{"compound": "Mo2V6Nb (100) surface", "space_group": "C2/m, #12", "system": "9.1 Å thick film", "method": "LDA", "remark": "doubtful: it includes the strain energy of another functional's geometry", "surface energy per unit area [J m-2]": 3.1}
{"compound": "Au15Pt", "space_group": "P-6m2, #187", "system": "neutral vacancy on the Au sublattice (V_Au) (site 4 of 5), 32 atoms/cell", "method": "r²SCAN", "N(E) within ~0.4 eV of E_F [states/eV per atom]": 0.299}
{"compound": "Bi5SbSe2Te7", "space_group": "P1, #1", "system": "neutral Bi self-interstitial (Bi_i), supercell size: 30 atoms, reference: pure elements", "method": "r²SCAN+rVV10", "remark": "doubtful: it includes the strain energy of another functional's geometry", "formation energy E_f [eV]": 2.2}
{"compound": "Ni3Cu5Pt6Co2", "space_group": "C2, #5", "method": "HSE06", "N(E) within ~0.4 eV of E_F [states/eV per atom]": 0.285, "spin polarization around the Fermi energy [%]": -27.10, "maximum local spin moment [Bohr magnetons]": 2.490}
{"compound": "Co3Zn2Ge2", "space_group": "R-3m", "system": "(0001) surface, 6.4 Å film", "method": "PBEsol+DMFT", "long-time d-shell moment in the paramagnet (maximum over sites) [Bohr magnetons]": 0.222, "maximum instantaneous local moment of a d shell [Bohr magnetons]": 1.365, "mass enhancement m*/m": 1.337}
{"compound": "CoPt4Ni4", "space_group": "I4/mmm", "system": "(100) surface, 4.0 Å film", "method": "HISS", "N(E) within ~0.2 eV of E_F [states/eV per atom]": 0.152, "spin polarization around the Fermi energy [%]": 63.56, "maximum local spin moment [Bohr magnetons]": 2.572}
{"compound": "Ti2Si", "space_group": "P-62m, #189", "method": "r²SCAN", "N(E) within ~0.2 eV of E_F [states/eV per atom]": 0.532}
{"compound": "Hf2Si", "space_group": "I4/mcm, #140", "system": "Sn-on-Si substitution (Sn_Si), sublattice concentration 1/8", "method": "r²SCAN", "ΔE_sub [eV]": 1.6}
{"compound": "YbPtGe", "space_group": "Pnma", "system": "(001) surface, 11.2 Å film", "method": "TM", "vacuum work function [eV]": 3.0}
{"compound": "AlGaAs2", "space_group": "P3m1, #156", "system": "Pb-on-Ga substitution (Pb_Ga) (site 1 of 3), sublattice concentration 1/12", "method": "MACE-MPA-0+D3(BJ) (machine-learned potential)", "ΔE_sub [eV]": 1.4}
{"compound": "HfCs2Cl4Br2 (010) surface", "space_group": "C2/m, #12", "system": "14.7 Å thick film", "method": "HSE06", "valence band maximum below the vacuum level [eV]": 7.5}
{"compound": "NiPtHf2Ge2", "space_group": "Cm, #8", "method": "PBEsol+DMFT", "long-time d-shell moment in the paramagnet (maximum over sites) [Bohr magnetons]": 0.000, "maximum instantaneous local moment of a d shell [Bohr magnetons]": 1.016}
{"compound": "Rb4Au2O", "space_group": "C2/m", "method": "mBEEF", "conduction-band effective mass [m₀]": 0.72}
{"compound": "Pt3Mo8W", "space_group": "P2/m, #10", "method": "r²SCAN", "length of lattice vector a [Å]": 5.592, "length of lattice vector b [Å]": 3.938, "c [Å]": 8.837}
{"compound": "InAlCu4S6", "space_group": "Cm, #8", "method": "HSE06", "calculated band gap [eV]": 0.0}
{"compound": "Ti3TaIn2C2", "space_group": "P3m1", "system": "Zr substituting for Ta, 1 in 4", "method": "PBEsol", "ΔE_sub [eV]": -0.3}
{"compound": "Heusler AlPd2Ti", "space_group": "Fm-3m, #225", "system": "Mo-on-Ti substitution (Mo_Ti), sublattice concentration 1/8", "method": "r²SCAN", "N(E) within ~0.4 eV of E_F [states/eV per atom]": 0.713}
{"compound": "ZrNbRuC", "space_group": "P-6m2", "system": "(11-20) surface, 6.2 Å film", "method": "r²SCAN+SOC", "vacuum work function [eV]": 3.5}
{"compound": "Al5NiRu4", "space_group": "P4/mmm, #123", "system": "Fe-on-Ni substitution (Fe_Ni), sublattice concentration 1/4", "method": "r²SCAN", "ΔE_sub [eV]": 0.8}
{"compound": "Ge2Si", "space_group": "P-3m1", "system": "(10-10) surface, 3.4 Å film, hydrogen-capped", "method": "HSE06", "valence band maximum below the vacuum level [eV]": 5.5}
{"compound": "stannite SnHgCu2Se4", "system": "B-on-Sn substitution (B_Sn), sublattice concentration 1/4", "method": "HSE06", "remark": "doubtful: it includes the strain energy of another functional's geometry", "ΔE_sub [eV]": 1.8}
{"compound": "SnGe2Si2 (110) surface", "space_group": "C2/m, #12", "system": "8.0 Å thick hydrogen-passivated film", "method": "HSE06", "valence band maximum below the vacuum level [eV]": 5.1}
{"compound": "TaAu3S4", "space_group": "P-43m, #215", "method": "PBEsol", "bulk modulus B [GPa]": 42}
{"compound": "RhCs4O4", "space_group": "C2/m, #12", "method": "SevenNet-l3i5 (machine-learned potential)", "arithmetic mean of the Voigt and Reuss shear moduli [GPa]": 10.11, "E_Hill [GPa]": 26.76, "Poisson's ratio (Voigt–Reuss–Hill average)": 0.324, "longitudinal wave velocity of the polycrystalline aggregate [km s⁻¹]": 2.768, "polycrystalline transverse sound velocity [km s⁻¹]": 1.413, "elastic-constant Debye temperature T_D [K]": 160.2}
{"compound": "SnGe2SiSeS7", "space_group": "P1", "method": "WC", "remark": "doubtful: it includes the strain energy of another functional's geometry", "formation energy [eV/atom]": -0.4}
{"compound": "ScPo (11-20) surface", "space_group": "P63/mmc, #194", "system": "8.0 Å thick film", "method": "r²SCAN+D3(BJ)", "valence band maximum below the vacuum level [eV]": 3.5}
{"compound": "MoWTa3 (001) surface", "space_group": "C2/m, #12", "system": "11.1 Å thick film", "method": "r²SCAN", "vacuum work function [eV]": 4.1}
{"compound": "Bi2Sn6Pd", "space_group": "P31m, #157", "system": "Pb-on-Bi substitution (Pb_Bi), sublattice concentration 1/6", "method": "optB88-vdW", "remark": "doubtful: it includes the strain energy of another functional's geometry", "ΔE_sub [eV]": -0.1}
{"compound": "Al12NiCo3Ta8", "space_group": "R-3m, #166", "method": "BEEF-vdW", "average volume per atom [Å3/atom]": 15}
{"compound": "Zn3MgO4 (100) surface", "space_group": "Cmcm, #63", "system": "7.8 Å thick film", "method": "PBEsol", "vacuum work function [eV]": 5.9}
{"compound": "TiAgCuAl", "space_group": "P4mm", "method": "PET-OMAD-S (machine-learned potential)", "formation energy [eV/atom]": -0.2}
{"compound": "TiSe (11-20) surface", "space_group": "P-6m2, #187", "system": "6.7 Å thick film", "method": "HISS", "valence band maximum below the vacuum level [eV]": 4.1}